Computed values

r²SCAN gives IrPd2Ag in R-3m a net spin moment of 0.0 μ_B/atom. r²SCANh gives HgAl3BiSb2Te in Pmm2 a net spin moment of 0.0 μ_B/atom. r²SCAN gives YMgNi2 in Fm-3m a net spin moment of 0.0 μ_B/atom. r²SCAN gives CaSc3O2N2 in Cmmm a net spin moment of 0.0 μ_B/atom. r²SCAN predicts that α-MoO3 in Pnma has a net spin moment of 0.0 μ_B/atom. r²SCAN gives FeCo3Be4 in Im-3m a net spin moment of 0.5 μ_B/atom. r²SCAN predicts that BaCo2Ge2 in I4/mmm has a net spin moment of 0.0 μ_B/atom. r²SCAN predicts that Ta3Mo4Re2Fe in P4/mmm has a net spin moment of 0.3 μ_B/atom. r²SCAN predicts that Sr2PtInGaAs3 in P3m1 has a net spin moment of 0.0 μ_B/atom. PBEsol predicts that Ti2CdC MAX phase has a net spin moment of 0.0 μ_B/atom. r²SCAN gives LuNi7O12 in Im-3 a net spin moment of 0.3 μ_B/atom. optB86b-vdW gives Ba13O12 in I4/m a net spin moment of 0.0 μ_B/atom.